GGA-PBE run on Cs₂AuInBr₆ (Fm3̄m, #225) finished: unit-cell parameter a = 11.17 Å, mass density = 5.033 g/cm^3, average distance from each atom to its closest neighbor = 3.020 Å, minimum first-shell distance around Cs = 3.951 Å, distance from Cs to its farthest first-shell neighbor = 3.951 Å
DFT-LDA run on SnSi₅C₆ (P3m1, #156) finished: unit-cell parameter a = 3.143 Å, lattice constant c = 15.52 Å, mass density = 4.142 g/cm^3, average distance from each atom to its closest neighbor = 1.890 Å, minimum first-shell distance around Si = 1.841 Å, distance from Si to its farthest first-shell neighbor = 1.918 Å
GGA-PBEsol run on ordered Mg₀.₂₅Zn₀.₇₅S (P3m1, #156), (0001) plane strained biaxially by +2% finished: unit-cell parameter a = 3.908 Å, lattice constant c = 12.43 Å, mass density = 3.522 g/cm^3, average distance from each atom to its closest neighbor = 2.345 Å, minimum first-shell distance around S = 2.326 Å, distance from S to its farthest first-shell neighbor = 2.459 Å
GGA-PBE run on Li₂Al₂SiGe₃O₁₂ (P1, #1), uniaxial [100] strain of -0.8% finished: unit-cell parameter a = 5.393 Å, lattice parameter b = 6.538 Å, lattice constant c = 6.597 Å, mass density = 3.904 g/cm^3, average distance from each atom to its closest neighbor = 1.765 Å, minimum first-shell distance around Ge = 1.714 Å
GGA-PBEsol run on InGaPAs (P3m1) finished: unit-cell parameter a = 4.069 Å, lattice constant c = 6.707 Å, mass density = 5.015 g/cm^3, average distance from each atom to its closest neighbor = 2.432 Å
r2SCAN meta-GGA run on Al₄PSbAs₂ (I4̄, #82), (110) plane strained biaxially by +1.6% finished: unit-cell parameter a = 5.772 Å, lattice constant c = 11.67 Å, mass density = 3.508 g/cm^3, average distance from each atom to its closest neighbor = 2.463 Å, minimum first-shell distance around Sb = 2.630 Å, distance from Sb to its farthest first-shell neighbor = 2.648 Å
GGA-PBEsol run on GaMgInO₄ (R3m, #160), at 7.5 gigapascals finished: unit-cell parameter a = 3.300 Å, lattice constant c = 24.89 Å, mass density = 5.792 g/cm^3, average distance from each atom to its closest neighbor = 1.959 Å, avg. NN distance at the Mg site (4 neighbors) = 1.951 Å
GGA-PBE run on Au₂CuIn (P4/mmm, #123), (001) plane strained biaxially by +1% finished: unit-cell parameter a = 4.262 Å, lattice constant c = 3.875 Å, mass density = 13.50 g/cm^3, average distance from each atom to its closest neighbor = 2.880 Å, minimum first-shell distance around Cu = 2.880 Å, distance from Cu to its farthest first-shell neighbor = 3.014 Å